Calculated properties

r²SCAN predicts that CrFeSi2 (space group P21) has a ΔHf of -0.2 eV atom⁻¹.

r²SCAN predicts that LiGd2RuO6 (space group P2_1/c) has a ΔHf of -2.7 eV atom⁻¹.

r²SCAN predicts that CsCr2Te4 (space group P2/m) has a ΔHf of -0.7 eV atom⁻¹.

HSE gives Ho2SeS2 (space group Immm) a ΔHf of -2.3 eV atom⁻¹.

In experiments on BaSn3 (P63/mmc), the formation enthalpy is -0.49 eV/atom (relative to gray tin). r²SCAN gives BaSn3 (space group P63/mmc) a ΔHf of -0.5 eV atom⁻¹.

HSE06+D3 gives Cu2ZnSiTe4 (space group I-42m) a ΔHf of -0.2 eV atom⁻¹.

HSE06+D3 predicts that Ca2SBr2 (space group P-3m1) has a ΔHf of -2.3 eV atom⁻¹.

r²SCAN gives Sc2PdAl (space group Fm-3m) a ΔHf of -0.6 eV atom⁻¹.

r²SCAN predicts that KAgZrTe3 (space group Cmcm) has a ΔHf of -0.9 eV atom⁻¹.

r²SCAN predicts that MoZn6 (space group C2/m) has a ΔHf of 0.1 eV atom⁻¹.

r²SCAN gives WZnAl2 (space group I-4m2) a ΔHf of -0.1 eV atom⁻¹.

HSE06+D3 predicts that Rb2AgPS4 (space group P-1) has a ΔHf of -0.9 eV atom⁻¹.